DFT results

crystal & symmetry & functional & calculated band gap [eV] \\
\hline
C15 ZrFe2 & Fd-3m, no. 227 & HSE06 & 0.00 \\
Sn4BiSbTe2 & P2/m, no. 10 & HSE06 & 0.00 \\
BaSrLa4O8 & Pmc2_1, no. 26 & r²SCAN & 3.63 \\
FeSb2O6 & P42/mnm & HSE06 & 0.33 \\
Ba2HfTiS6 & Fm-3m, no. 225 & HSE06 & 0.80 \\
Ca3Pd4Bi2As2 & P-3m1, no. 164 & r²SCAN & 0.00 \\
Ni(NO3)2·6H2O & P-1, no. 2 & HSE06 & 5.01 \\
BaPbSn2Te4 & P2/m, no. 10 & r²SCAN+rVV10 & 0.80 \\
Rb3LiPa3S8 & R-3m, no. 166 & HSE06 & 1.78 \\
K3MoO(SH)S3 & Pmn2_1, no. 31 & HSE06 & 2.79 \\
Cr6O11 & P-1, no. 2 & HSE06 & 0.16 \\
La4Cu3MoO12 & P2_1/m, no. 11 & HSE06 & 3.00 \\
InTi5Se2S6 & C2/m, no. 12 & r²SCAN & 0.00 \\
RuPSe & P2_1/c, no. 14 & HSE06 & 0.82 \\
BaAg3In2 & P6/mmm & r²SCAN & 0.00 \\
BaSrO2 & P4/mmm, no. 123 & HSE06 & 3.59 \\